DFT results

cesium potassium gold arsenide CsKAuAs (Ama2, orthorhombic); SCAN+rVV10; electron band mass: 0.71 mₑ
Ga4P2AsSb (P-4m2, tetragonal); mBJ; electron band mass: 0.15 mₑ
ZnMgSi2SbP3 (P1, triclinic); N12; electron band mass: 0.31 mₑ
Pb3Cd2S3Te2 (R3m); LDA; electron band mass: 0.20 mₑ